Y₂Se₃ (C2/m), (001) biaxial strain, ε = +3% by WC → calculated energy band gap 1.14 eV
TaInS₂ (P-6m2), -1.2% uniaxial deformation along [0001] by TM → calculated energy band gap 0.00 eV
Cs₂BeO₂ (I4/mmm) by HSEsol → calculated energy band gap 4.20 eV
YAl₃C₃ (P6₃/mmc), using the ScAl₃C₃ cell parameters by hybrid DFT (HSE06) → calculated energy band gap 0.46 eV
CaClI (C2/m), +3% uniaxial strain along [001] by PBEsol+D3 → calculated energy band gap 4.03 eV
Au2In2Sb (P-3m1), -4.5% uniaxial strain along [11-20], other dimensions held by DFT (PBEsol) → calculated energy band gap 0.00 eV
GaInAsSb (Pmm2) by DFT (PBEsol) → calculated energy band gap 0.00 eV
TiRu₂ (Fd-3m) by HISS+SOC → calculated energy band gap 0.00 eV
Ca₂SnTe₃ (Immm), +2% uniaxial deformation along [010] by DFT (r2SCAN) → calculated energy band gap 1.32 eV
Rb₄Na₂PAs (P-6m2), using the K₄Na₂PAs cell parameters by hybrid DFT (HSE06) → calculated energy band gap 0.99 eV
Ti₃RuRh₂ (P4/mmm) by DFT (PBEsol) → calculated energy band gap 0.00 eV
BaAlAs2O8 (P-3m1), on the lattice of BaAlP2O8 by hybrid DFT (HSE06) → calculated energy band gap 0.00 eV